r2SCAN+rVV10 run on strontium molybdate in P21/c finished: computed E_g (direct) = 4.673 eV
B3PW91 run on Au3 K1 Na2 P2 in R-3m, neutral potassium-on-gold antisite, 32-atom cell finished: computed widest band gap in the vicinity of the Fermi level = 1.188 eV, computed energy gap between occupied and unoccupied states = 1.188 eV
HSE06 hybrid DFT run on Ca1 Cu1 Y2 in P4/mmm, (110) surface, 12.4 Å film finished: computed energy gap = 0.0 eV
rVV10 run on Ge5 Nb4 Pt5 in P1, neutral oxygen interstitial defect, 28-atom cell, from the pure elements (remark: doubtful: it includes the strain energy of another functional's geometry) finished: formation enthalpy = -2.0 eV
DFT (PBEsol) run on Cd1 Ge1 S4 Tl2 in I-42m, (100) surface, 11.5 Å film finished: γ_surf = 0.2 J/m²
DFT (PBEsol) run on Co2 Cu1 Ni1 in R3m, (11-20) surface, 3.7 Å film finished: net magnetic moment μ = 1.1 Bohr magnetons per atom
r2SCAN+rVV10 run on B1 lead selenide, ruthenium on the lead site, 1 in 16 (remark: doubtful: it includes the strain energy of another functional's geometry) finished: ΔE_sub = 3.1 eV
DSH run on Ba3 O4 Pb1 in Amm2 finished: computed energy gap = 3.4 eV
PBE0-1/3 run on Al6 C3 N2 in R-3m, fluorine on the nitrogen site, 1 in 8 finished: computed widest band gap in the vicinity of the Fermi level = 1.988 eV, computed energy gap between occupied and unoccupied states = 1.988 eV
HSE06 hybrid DFT run on In1 S3 Sc1, neutral missing scandium atom in a sheet, 20-atom cell, from the pure elements (remark: doubtful: the cell, or its vacuum, may be too small for this result) finished: formation enthalpy = 7.8 eV
PET-OMat-S (machine-learned potential) run on Bi4 U3 Y1 in Pm-3m finished: mean atomic volume = 32 Å3/atom
TM run on CsRbPdSe2 in Imm2, (010) surface, 7.6 Å film finished: VBM depth below vacuum = 3.7 eV
PET-OMat-S (machine-learned potential) run on Cd1 Se2 Te3 Zn4 in R3m finished: mean atomic volume = 28 Å3/atom
HSE06 hybrid DFT run on Sr2HfAlO6 in Fm-3m, neutral Al vacancy, 40-atom cell, from the pure elements (remark: doubtful: it includes the strain energy of another functional's geometry) finished: formation enthalpy = 16.1 eV
r2SCAN+SOC run on Au3 Ga4 La2 Mg1 in P-4m2, neutral missing gallium atom (site 3 of 3), 30-atom cell finished: mean density of states in a window of roughly ±0.4 eV centred on E_F = 0.481 states/eV per atom
DFT (PBEsol) run on Co7 Fe2 Si3 in Immm finished: computed energy gap = 0.0 eV
r2SCAN meta-GGA run on Ag1 O6 V2 in P-1, (100) surface, 3.5 Å film finished: E_vac − E_CBM = 6.4 eV
HISS run on Ag2HPO4 in P3112 finished: computed widest band gap in the vicinity of the Fermi level = 3.762 eV, computed energy gap between occupied and unoccupied states = 3.762 eV
r2SCAN meta-GGA run on Ag3 Pd1 Pt4 in Amm2 finished: mean atomic volume = 16 Å3/atom
DFT-LDA run on Sb2AsS2 in C2/m, sheet, 2 layers finished: computed E_g (direct) = 0.821 eV
rev-vdW-DF2 run on Ba2 O6 Ru1 Ti1 in I4/mmm, neutral oxygen interstitial, 30-atom cell, from the pure elements (remark: doubtful: it includes the strain energy of another functional's geometry) finished: formation enthalpy = 2.1 eV
DFT (PBEsol) run on Ni7 Pt5 in C2/m, copper on the nickel site (site 2 of 3), 1 in 21 finished: mean density of states in a window of roughly ±0.4 eV centred on E_F = 1.472 states/eV per atom, spin polarisation in the vicinity of the Fermi level = -44.06 %, cell spin magnetic moment = 17.56 μB, highest spin magnetic moment among all atomic sites = 0.799 μB
r2SCAN+rVV10 run on MnP4 in Cc, Fe substituting for Mn (site 2 of 2), 1 in 8 finished: cell spin magnetic moment = 1 μB, highest spin magnetic moment among all atomic sites = 0.838 μB
r2SCAN meta-GGA run on Cd2ZnSe3 in P31m, S substituting for Se (next to 3 Cd and 1 Zn), 1 in 18 finished: ΔE_sub = -0.2 eV
r2SCAN meta-GGA run on Al3 Co1 Si2 Y3 in P31m finished: mean density of states in a window of roughly ±0.4 eV centred on E_F = 0.317 states/eV per atom
HSE06 hybrid DFT run on Hg3 Te7 Zn4 in Cm, gallium on the zinc site (site 3 of 4), 25% Ga finished: computed widest band gap in the vicinity of the Fermi level = 0.497 eV, computed energy gap between occupied and unoccupied states = 0.000 eV
PET-MAD-S 1.6 (machine-learned potential) run on Ag4 Au1 Ba5 in P4/mmm, (110) surface, 11.3 Å film finished: γ_surf = 0.5 J/m²
r2SCAN meta-GGA run on In1 Mg2 Ti3 in Amm2 finished: E_f = 0.1 eV per atom
DFT (PBEsol) run on Rb2TeBr4I2 in I4/m, neutral I vacancy, 36-atom cell (remark: doubtful) finished: computed widest band gap in the vicinity of the Fermi level = 0.863 eV
SevenNet-0 (machine-learned potential) run on Cr5 V3 in Im-3m, neutral vanadium-on-chromium antisite (next to 2 Cr and 6 V), 32-atom cell, Cr-rich finished: formation enthalpy = 0.4 eV
DFT (PBEsol) run on Co6 Nb2 Ta5 in R-3m (remark: without LO-TO splitting) finished: top zone-centre optical mode = 318 cm^-1
DFT (PBEsol) run on Hf6AlN in R-3 (remark: without LO-TO splitting) finished: top zone-centre optical mode = 558 cm^-1